PBE+D3 run on monoclinic gold lead sulfide (Au2PbS3) (Cc, No. 9), uniaxial [010] strain of -0.5% finished: reciprocal of the direction-averaged inverse hole effective mass = 0.402 mₑ
DFT (PBEsol) run on Cd4SiS6 (Cc), +1.8% shear strain between [010] and [100] finished: reciprocal of the direction-averaged inverse hole effective mass = 1.019 mₑ, E(ε) − E(0) = 0.411 meV/atom, shearing stress (τ) = 0.339 GPa
DFT-LDA run on tetragonal potassium lanthanum titanium oxide (KLaTi2O6) (P4/mmm, No. 123), +2% (001) biaxial strain (remark: doubtful) finished: reciprocal of the direction-averaged inverse hole effective mass = 1.171 mₑ
GLLB-SC run on orthorhombic strontium zirconium oxide (SrZrO3) (Amm2, No. 38) (remark: doubtful) finished: reciprocal of the direction-averaged inverse hole effective mass = 1.862 mₑ
DFT (PBEsol) run on trigonal cadmium zinc selenide (Cd7ZnSe8) (P3m1, No. 156), shear strain of +3.6% between the [11-20] and [0001] directions finished: reciprocal of the direction-averaged inverse hole effective mass = 0.168 mₑ, E(ε) − E(0) = 1.494 meV/atom, shearing stress (τ) = 0.481 GPa
DFT-LDA run on In2GaAl2Sb5 (Imm2) finished: reciprocal of the direction-averaged inverse hole effective mass = 0.074 mₑ
SCAN run on monoclinic ZrGeSiO6 (P2, No. 3) (remark: doubtful) finished: reciprocal of the direction-averaged inverse hole effective mass = 2.626 mₑ
DFT-LDA run on zinc-blende GaN finished: reciprocal of the direction-averaged inverse hole effective mass = 0.362 mₑ [measured: GaN (wurtzite, P63mc): hole mass 0.8 m_e (approximate)]
DFT (PBEsol) run on tetragonal Y3Si6N11 (P4bm, No. 100), +3% (001) biaxial strain finished: reciprocal of the direction-averaged inverse hole effective mass = 1.986 mₑ, E(ε) − E(0) = 23.14 meV/atom, half-trace of the in-plane stress tensor (compression negative) = 10.15 GPa
DFT (PBE) run on beta-Si3N4 (P6_3/m, No. 176) finished: reciprocal of the direction-averaged inverse hole effective mass = 1.039 mₑ
DFT (PBEsol) run on inverse spinel MgGa2O4 (Imma, No. 74), uniaxial [001] strain of +2.25% (remark: doubtful: the differences between the cells may be largely numerical noise or rounding) finished: reciprocal of the direction-averaged inverse hole effective mass = 1.492 mₑ
DFT (PBE) run on trigonal gadolinium scandium fluoride (GdScF6) (P-3m1, No. 164) (remark: doubtful) finished: reciprocal of the direction-averaged inverse hole effective mass = 2.224 mₑ
DFT (PBE) run on rhombohedral zinc bismuth titanium oxide (ZnBi2TiO6) (R3, No. 146) (remark: doubtful) finished: reciprocal of the direction-averaged inverse hole effective mass = 1.524 mₑ
DFT (PBE) run on B2 TlCl finished: reciprocal of the direction-averaged inverse hole effective mass = 0.467 mₑ [measured: hole mass 0.98 m_e (CsCl structure, along perpendicular, polaron mass, X point)]
DFT-LDA run on trigonal barium sodium sulfide (BaNa2S2) (P-3m1, No. 164) finished: reciprocal of the direction-averaged inverse hole effective mass = 0.916 mₑ, isotropic shear modulus μ (Hill approximation) = 23.38 GPa, VRH-averaged elastic modulus E = 59.27 GPa, elastic constant C11 = 72.58 GPa, elastic constant C12 = 25.99 GPa
mBJ run on rhombohedral YOF (R-3m, No. 166), +2.4% (0001) biaxial strain finished: reciprocal of the direction-averaged inverse hole effective mass = 2.801 mₑ
PBE+D3 run on cubic indium gallium phosphide (In3GaP4) (P-43m, No. 215), -3% (001) biaxial strain finished: reciprocal of the direction-averaged inverse hole effective mass = 0.164 mₑ
DFT (PBEsol) run on Rb2TeCl3Br3 (R3m), +4.5% uniaxial strain along [11-20] finished: reciprocal of the direction-averaged inverse hole effective mass = 1.638 mₑ, E(ε) − E(0) = 2.429 meV/atom, uniaxial stress (tension positive) = 0.518 GPa
r2SCAN meta-GGA run on orthorhombic Sn2S3Se (Imm2, No. 44), uniaxial [100] strain of +2.4% (remark: doubtful) finished: reciprocal of the direction-averaged inverse hole effective mass = 1.014 mₑ
DFT (PBEsol) run on trigonal hafnium titanium oxide (HfTiO4) (P-3m1, No. 164), at the lattice parameters of HfSiO4 finished: reciprocal of the direction-averaged inverse hole effective mass = 1.335 mₑ
DFT (PBEsol) run on tetragonal strontium aluminum zirconium oxide (SrAl2ZrO6) (P4/mmm, No. 123), pressurized to 4 GPa finished: reciprocal of the direction-averaged inverse hole effective mass = 0.761 mₑ
DFT (PBE) run on Ba2TiPbO6 (Amm2), +1.2% biaxial strain in the (100) plane finished: reciprocal of the direction-averaged inverse hole effective mass = 1.269 mₑ
PBE+D3 run on rhombohedral K4Cl3Br (R-3m, No. 166) finished: reciprocal of the direction-averaged inverse hole effective mass = 2.331 mₑ, isotropic shear modulus μ (Hill approximation) = 8.54 GPa, VRH-averaged elastic modulus E = 21.51 GPa, elastic constant C11 = 25.61 GPa, elastic constant C12 = 8.27 GPa
DFT (PBE) run on monoclinic GeSi5N8 (Pm, No. 6), uniaxial [100] strain of -2% finished: reciprocal of the direction-averaged inverse hole effective mass = 1.103 mₑ, E(ε) − E(0) = 3.956 meV/atom, uniaxial stress (tension positive) = -5.492 GPa
DFT (PBE) run on triclinic Cs2Li2SiO4 (P-1, No. 2), ε_biax = -3.6% in the (100) plane, all other strains zero (remark: doubtful) finished: reciprocal of the direction-averaged inverse hole effective mass = 3.572 mₑ, E(ε) − E(0) = 14.56 meV/atom
PBE+D2 run on paraelectric LiNbO3 (R-3c), at 16 GPa finished: reciprocal of the direction-averaged inverse hole effective mass = 0.768 mₑ
LDA+U run on tetragonal barium titanium tin oxide (Ba2TiSnO6) (P4/mmm, No. 123), uniaxial [001] strain of +1.2% (remark: doubtful) finished: reciprocal of the direction-averaged inverse hole effective mass = 1.422 mₑ
optB88-vdW run on tetragonal strontium tin zirconium oxide (Sr2SnZrO6) (I4/m, No. 87) (remark: doubtful) finished: reciprocal of the direction-averaged inverse hole effective mass = 2.507 mₑ
DFT (PBE) run on SnGeS2 (Pmn21) finished: reciprocal of the direction-averaged inverse hole effective mass = 0.362 mₑ
r2SCAN meta-GGA run on AlBNP (P3m1), -3% biaxial strain in the (0001) plane finished: reciprocal of the direction-averaged inverse hole effective mass = 0.372 mₑ, E(ε) − E(0) = 32.16 meV/atom, half-trace of the in-plane stress tensor (compression negative) = -15.69 GPa
SCAN run on trigonal Mg2PI (P3m1, No. 156) finished: reciprocal of the direction-averaged inverse hole effective mass = 0.451 mₑ
r2SCAN+rVV10 run on rhombohedral scandium indium aluminum nitride (Sc2In2AlN5) (R3m, No. 160) finished: reciprocal of the direction-averaged inverse hole effective mass = 0.578 mₑ